DFT results

## bare Co(0001), surface Co atom (bonded to H and 9 Co; level with the adsorbate-free surface's top heavy atom; one of 3 alike) beside reacted SiH2I2 (split into SiH (on Co), H (on Co) and 2 × I (on Co)), coverage 1.19 per nm²
r2SCAN on r2SCAN+rVV10 geometries results
remark: other products may be lower
Bader effective charge of cobalt in the ground state: 0.11 e
Bader charge of Co with the core hole (hole charge included): -0.02 e
ground-state local spin moment of Co: 1.85 Bohr magnetons
m_spin at the Co site (core hole present): 0.47 Bohr magnetons
initial-state ΔBE(Co 2p3/2) range across like atoms (max − min): 0.05 eV

## CoSi2(111) without adsorbates, its outer trilayer consisting of one Co plane between two Si planes, surface Co atom (bonded to 7 Si, and to Si of the adsorbate; 0.4 Å below the adsorbate-free surface's top heavy atom) beside reacted SiHCl3 (split into Cl2Si (on Co and Si), H (on Si) and Cl (on Co and Si)), 0.91 nm⁻² coverage
r2SCAN on r2SCAN+rVV10 geometries results
remark: other products may be lower
Bader effective charge of cobalt in the ground state: -1.15 e
Bader charge of Co with the core hole (hole charge included): -0.85 e